DFT results

| crystal | symmetry | case | method | remark | specific surface energy [J m-2] |
|---|---|---|---|---|---|
| MoW₂Si₄Ge₂ | C2, no. 5 | (001)-oriented surface, 20.1-Å-thick slab | r²SCAN | doubtful: it includes the strain energy of another functional's geometry | 1.6 |
| ordered WGe₀.₅Si₁.₅ | Amm2, no. 38 | (010)-oriented surface, 9.2-Å-thick slab | GGA-PBE | - | 2.1 |